reaction hfac* → CHC(CF3)O* + CF3CO* on Rh(100), hfac: hexafluoroacetylacetonate | harmonic transition-state theory on RPBE//rev-vdW-DF2 | 200 °C forward rate constant, log10(k/s⁻¹) 6.8 | 300 °C forward rate constant, log10(k/s⁻¹) 8.0 | 400 °C forward rate constant, log10(k/s⁻¹) 8.7 | 300 °C reverse rate constant per site at unit coverages, log10(k/s⁻¹) 2.7
the reaction Ru(EtCp)2* → Ru(cyclo[C(CH2CH3)CCHCHCH])(EtCp)* + H* on Ru(10-15) precovered with 5.9 CO per nm², 1.69 nm² cell | r²SCAN+rVV10//rev-vdW-DF2 (remark: the same calculation in rev-vdW-DF2 missed its lab check on clean surfaces' barriers; the barrier may be too low, as DFT didn't follow the whole path) | ΔE_TS relative to the clean surface (gas-phase reference for both) -0.23 eV
bare Cu(110) surface, C atom (in C2H6N; bonded to 3 H and N; one of 2 alike) of the adsorbed product of the step SiMe3(NMe2) → SiMe3* + NMe2*, surface coverage 0.93 nm⁻² | PBEsol ΔSCF on r²SCAN+rVV10 geometries (remark: its lab check passed, but had no case like this; the product may have lower forms) | C 1s core-level binding energy (CLBE, Fermi-level reference, aligned to one measured peak) 284.86 eV
HCOOH adsorbed on the Mo(110) surface precovered with 1.7 × 10^14 C6H6/cm², periodic surface cell of 1.75 square nanometres | r²SCAN+rVV10//rev-vdW-DF2 (remark: the same calculation in rev-vdW-DF2 missed its lab check on clean surfaces; the clean surface's cell may differ in width) | ΔE_ads relative to the clean surface (positive = weaker adsorption) 0.02 eV
clean rhenium (0001) surface, ordered monolayer of the phosphonic acid C6H7O3P (R-PO(OH)2 → RPO3H* + ½ H2, R = phenyl), coverage 3.81 molecules nm⁻², 2 per surface cell | BEEF-vdW on rev-vdW-DF2 geometries (remark: not checked against measurements) | per-molecule reaction energy ΔE_r (from the uncoated surface and gaseous reactant, ΔE_r < 0 favorable) -2.03 eV | work function of the bare surface 5.24 eV
wurtzite GaN in P63mc, Ca on Ga's site next to Sn on Ga's site, charge +1, spin 1/2, about C1 symmetry, nucleus: Ca with 5 N at 2.19 to 2.96 Å, part of the defect, 2.24 Å from the atom with the most spin | HSE06 (remark: the isotropic part lacks core polarization) | ⁴³Ca Fermi contact coupling -15.0 MHz | anisotropic ⁴³Ca hyperfine constant b (A∥ = a + 2b) -7.29 MHz
(0001)-oriented LaF3 surface, ligand transfer F* + SiF2Cl2 → Cl* + SiF3Cl, which hands Cl to a top La atom (originally bonded to 9 F), in-plane supercell area: 1.33 nm2 | HSE06-D3(BJ)//r²SCAN+rVV10 (remark: r2SCAN+rVV10 missed its lab check on barriers; a higher saddle may lie on the way; other bonds change too; the saddle covers only a later part of the step) | transition state energy with respect to the separated reactants -0.53 eV
amorphous SiOₓ with x = 1.5 (modelled as Si44O66), reaction Si-O + NH3 → Si-NH2 + H-O of one molecule with one Si-O bond, at one 1.64 Å bond picked for a low transition state, with the attacked Si bonded to 3 O and 1 Si, and the leaving O to 2 Si at an angle of 141° to the bond | PBE0-D3(BJ) on r²SCAN+rVV10 geometries (remark: the same calculation in r2SCAN+rVV10 missed its lab check on reaction energies; the glass is a bond-switching model) | reaction energy ΔE referenced to the isolated molecule and the bare glass, negative if favorable 0.40 eV
a-SiO2 at a surface coverage of 4.1 OH/nm², reaction O-H* + (O)2Ta(NMe2)3* → (O)3Ta(NMe2)2* + HNMe2 (later ligand exchange; following O-H* + Ta(NMe2)5 → O-Ta(NMe2)4* + HNMe2 and then O-H* + O-Ta(NMe2)4* → (O)2Ta(NMe2)3* + HNMe2; the grafted Ta is bonded to two O of the surface), computational cell spanning 1.45 nm^2 | rev-vdW-DF2//r²SCAN+rVV10 (remark: not checked against measurements; one patch of a glass that a learned potential made) | energy of reaction including desorption of the gaseous product 0.53 eV | reaction energy with the products still adsorbed -0.20 eV | desorption energy of the gas-phase product 0.73 eV
tetragonal Ru-Al compound Ru2Al3 in I4/mmm, Ca at the Ru position (Ca_Ru), Δμ_i ≤ 0 and vacancy E_f ≥ 0 as the only bounds on the rich limits, no limits from other compounds | optB86b-vdW on r²SCAN geometries (remark: not checked against measurements) | dissolution energy of Ca from bulk Ca (Ru-rich) 3.23 eV | dissolution energy of Ca from bulk Ca (Al-rich) 1.56 eV
clean β-Ga2O3(010) surface, O atom (bonded to Mo, and to Ga of the surface) of intact adsorbed MoO2Cl2, surface coverage 0.73 nm⁻² | r²SCAN on r²SCAN+rVV10 geometries (remark: the surface is metastable, as it has a lower form; at best metastable, as a reacted form is lower; less sure, as electrons probably drifted into a level that the hole pulls down) | final-state Bader charge of O, including the core-hole charge -0.64 e | ΔN_Bader of the adsorbate (core-hole state minus ground state, overestimates charge transfer) 0.41
aqueous cleavage of the Si-Si bond of SiH(OH)-SiH2 in the ring SiH(OH)(SiH2)5 (a cluster model of amorphous silicon) by HF, extra explicit waters: 3, etchant: 1 M, mechanism: associative | ωB97M-V/C-PCM//B3LYP-D4 (remark: this method missed its lab check; the change with temperature is unreliable) | log10(k_Eyring/s⁻¹) per bond at 80 °C with 1 mol/L etchant -1.6
theta-Al2O3 in C2/m, vacancy–N complex (V_Al–N_O), charge -3, spin 1/2, on the Al site with 4 O at a mean 1.77 Å and the O site with 3 Al at a mean 1.83 Å, about Cs symmetry, nucleus: Al with 5 O at 1.87 to 2.06 Å and 1 N at 1.92 Å, 1.92 Å from the atom with the most spin, mean of 2 alike | PBEsol on HSE06 geometries | e²qQ/h of ²⁷Al -6.72 MHz | Voronoi atomic spin population ρ 0.002 electrons
zinc blende ZnO with Na on 8.33% of the cation sites and In on 8.33% of the cation sites, stress-free, one quasi-random Zn40Na4In4O48 cell | r²SCAN+rVV10 | V per cation 24.45 Å^3
substitutional Be on the Ta site in amorphous Ru37Ta37N26, arithmetic mean over sites | PBEsol on r²SCAN geometries (remark: not checked against measurements; a learned potential made the glass; some hops differ from the host atom's; only 2 sites gave a value; sites were chosen for an easy hop of the host's atom) | binding energy of the solute–V_Ta pair at neighbouring sites (positive = bound) 0.55 eV
Si(100)-(2×1), with one OH and one H on each dimer, and every OH on the same side of the row, N atom (in a molecule with no bond to the surface; bonded to 2 H and C; accepting an H bond from O, donating an H bond to O) of intact adsorbed BuNH2, coverage 0.85 per nm² | HSE06 ΔSCF on r²SCAN+rVV10 geometries (remark: not checked against measurements; the surface is metastable, as it has a lower form) | core-level N 1s binding-energy shift (relative to N bonded to 2 H and C in gaseous BuNH2) -1.11 eV
substrate-free ZrO2 film 6 cation layers thick, cut parallel to the (001) plane of the monoclinic P21/c crystal, 2×1 surface cell, unpassivated surfaces, 2 Y_Zr and 1 V_O per 54 Å² supercell, dopants in the first (outermost) cation layer | r²SCAN+rVV10 (remark: this method missed its lab check; the doped film is only metastable with the dopants in the middle) | energy of segregation from the film centre (negative if exothermic) -0.553 eV per Y
CoCl adsorbed on Si-terminated CoSi2(111) precovered with 9.0 Cl per nm², periodic surface cell of 1.12 square nanometres | optB88-vdW//rev-vdW-DF2 (remark: the same calculation in rev-vdW-DF2 missed its lab check on clean surfaces; the surface itself rearranges; the layer rearranges into a higher form than its reference, and a lower one may exist; may include a further rebuilding of the surface) | E_f [reference phases: Co(s), HCl(g), H2(g)] 0.61 eV | ΔE_ads relative to the clean surface (positive = weaker adsorption) 1.79 eV
product complex of the gas-phase ligand exchange Al(CH3)2Cl + Al(N(CH3)2)3 → Al(N(CH3)2)(CH3)Cl + Al(N(CH3)2)2(CH3), in the singlet electronic state | ωB97X-D3(BJ) | Al-C internuclear distance for the bond formed in going from reactants to products 1.96 angstrom | Mayer bond index of the Al-C bond that the reaction creates 1.20
SiH3Cl* → SiH2Cl* + H* on W-precovered, Si-terminated tetragonal WSi2(112) (18.5 W/nm²), periodic surface cell of 1.24 square nanometres | optB88-vdW//rev-vdW-DF2 (remark: the same calculation in rev-vdW-DF2 missed its lab check on clean surfaces' barriers; an adsorbed state may be short-lived; the surface itself rearranges; the layer rearranges into a higher form than its reference, and a lower one may exist; the layer is metastable; only an estimate, as no saddle converged; a reactant or product has no intact minimum) | reverse E_a relative to isolated adsorbed products 1.36 eV
hexagonal Ti5Si3 (titanium silicide) in P63/mcm, Ar bound to the Si vacancy, Ar in 8-fold Ti coordination | PBEsol on rescaled r²SCAN geometries (remark: not checked against measurements) | E_b of interstitial Ar to the vacancy (no ZPE, E_b > 0 for attraction) 0.82 eV | zero-point-corrected vacancy binding energy E_bind of interstitial Ar (ZPE from r2SCAN, positive when binding is favorable) 0.83 eV
c-In2O3, N interstitial (N_i), spin-polarized, total moment 1 μB at charge state +4 and 0 μB at charge state +3, not the lowest-energy structure but a metastable one at charge state +3 | r2SCAN (remark: the same atoms are lower as another defect; the carrier changes its orbital on the way; one charge would lose its carrier to a band; from an extrapolated curve; such barriers missed their lab check, and real ones can be far lower) | classical e⁻ capture barrier (CCD curve crossing, q_initial = +4) 0.03 eV | Marcus-theory energy barrier to electron capture, initial charge +4 0.08 eV
diffusion of the pair of substitutional Si and a vacancy on Ta sites in bulk WC-type TaN | RPBE (remark: not checked against measurements; not relaxed in its magnetic state) | E_mig 3.33 eV
gaseous Sc(NMe2)2(OH)⁻, doublet, anion of: bis(dimethylamido)(hydroxo)scandium | ωB97X-D3(BJ) | center–ligand internuclear distance R(Sc–N) 2.039 angstrom | scandium–oxygen distance 1.937 angstrom | nitrogen–scandium–nitrogen angle 110 ° | smallest ∠(N–Sc–O) 111 ° | widest angle at scandium between Sc–N and Sc–O bonds 114 °